crystal  symmetry  case  method  remark  highest-frequency Γ mode without LO–TO splitting [cm-1]
rhombohedral In3Al2AsSb4  R3m, rhombohedral  +2% biaxial strain in the (10-10) plane  vdW-DF2  without LO-TO splitting  298
monoclinic HfW2TiSi4  Pm, monoclinic  -  DFT (PBEsol)  without LO-TO splitting  430
FeB2  Pmmn  on the lattice of RuB2  DFT (PBEsol)  without LO-TO splitting  717
Ti3Ag2Ga  P4/mmm  -  DFT (PBEsol)  without LO-TO splitting  261